Task: estimate the VASP (mBJ) result for 32 µm of 3C-C, doped to 2e15 cm⁻³ (remark: an upper limit).
Answer: log10 of the tunnelling current at breakdown -20 A/cm²

Q: What does VASP (PBE) give for AlGaAsP with a thickness of 1.5 µm and a doping concentration of 1 × 10¹⁵ cm⁻³ (remark: an upper limit)?
A: The log10 of the tunnelling current at breakdown is -20 A/cm².

Q: What does Band-to-band tunnelling model with HSE06 gap and PBE momentum matrix elements give for 2e15 cm-3 doped 3C-BP of thickness 14 µm (remark: an upper limit)?
A: The log10 of the tunnelling current at breakdown is -20 A/cm².

Q: What does VASP (PBE) give for Al$_{3}$GaP$_{4}$ with a thickness of 0.6 µm and a doping concentration of 1 × 10¹⁵ cm⁻³ (remark: an upper limit)?
A: The log10 of the tunnelling current at breakdown is -20 A/cm².

Q: What does VASP (PBE) give for 2H-BN (thickness 20 µm, doping 4e15 cm⁻³) (remark: an upper limit)?
A: The log10 of the tunnelling current at breakdown is -20 A/cm².

Task: estimate the Band-to-band tunnelling model with HSE06 gap and PBE momentum matrix elements result for 2H-SiC (thickness 20 µm, doping 2e15 cm⁻³) (remark: an upper limit).
Answer: log10 of the tunnelling current at breakdown -20 A/cm²

Task: estimate the band-to-band tunnelling in the simulated diode, from HSE06-matched PBE bands result for Ga$_{4}$As$_{3}$P with a thickness of 0.5 µm and a doping concentration of 1 × 10¹⁵ cm⁻³.
Answer: log10 of the tunnelling current at breakdown -17.1 A/cm²

Task: estimate the VASP (PBE) result for AlSb with a thickness of 0.65 µm and a doping concentration of 1 × 10¹⁵ cm⁻³ (remark: an upper limit).
Answer: log10 of the tunnelling current at breakdown -20 A/cm²

Q: What does VASP (PBE) give for a cubic (3C) GaP film 10 microns thick with a dopant density of 1 x 10^16 cm^-3 (remark: an upper limit)?
A: The log10 of the tunnelling current at breakdown is -20 A/cm².

Q: What does VASP (mBJ) give for 1.1-µm-thick AlAs doped at 5×10¹⁶ cm⁻³ (remark: an upper limit)?
A: The log10 of the tunnelling current at breakdown is -20 A/cm².

Task: estimate the band-to-band tunnelling in the simulated diode, from HSE06-matched PBE bands result for GeSi with a thickness of 1.05 µm and a doping concentration of 1 × 10¹⁵ cm⁻³ (remark: an upper limit).
Answer: log10 of the tunnelling current at breakdown -20 A/cm²

Task: estimate the band-to-band tunnelling in the simulated diode, from HSE06-matched PBE bands result for AlIn$_{3}$P$_{4}$ with a thickness of 1.15 µm and a doping concentration of 1 × 10¹⁵ cm⁻³ (remark: an upper limit).
Answer: log10 of the tunnelling current at breakdown -20 A/cm²

Q: What does VASP (mBJ) give for Ga$_{4}$AsP$_{3}$ with a thickness of 0.5 µm and a doping concentration of 1 × 10¹⁵ cm⁻³ (remark: an upper limit)?
A: The log10 of the tunnelling current at breakdown is -20 A/cm².

Q: What does band-to-band tunnelling in the simulated diode, from HSE06-matched PBE bands give for Ga$_{2}$AsP with a thickness of 1 µm and a doping concentration of 1 × 10¹⁵ cm⁻³ (remark: an upper limit)?
A: The log10 of the tunnelling current at breakdown is -20 A/cm².

Task: estimate the Band-to-band tunnelling model with HSE06 gap and PBE momentum matrix elements result for a 10-µm-thick 2H-AlGaN$_{2}$ drift layer doped to 2.3 × 10¹⁶ cm⁻³.
Answer: log10 of the tunnelling current at breakdown -13.6 A/cm²

Task: estimate the Band-to-band tunnelling model with HSE06 gap and PBE momentum matrix elements result for 2e15 cm-3 doped 3C-AlN of thickness 10 µm.
Answer: log10 of the tunnelling current at breakdown -17.3 A/cm²